DFT results

r2SCAN+rVV10 gives a surface Co atom (bonded to 9 Co, and to 3 C of the adsorbate; 0.3 Å above the adsorbate-free surface's top heavy atom) beside intact adsorbed hexafluorobutadiene on bare Co(0001) (coverage 1.19 per nm²) a shortest bond length Co-Co of 2.47 Å, a longest bond length Co-Co of 2.60 Å, a shortest bond length Co-C (to the adsorbate) of 1.97 Å and a longest bond length Co-C (to the adsorbate) of 2.30 Å.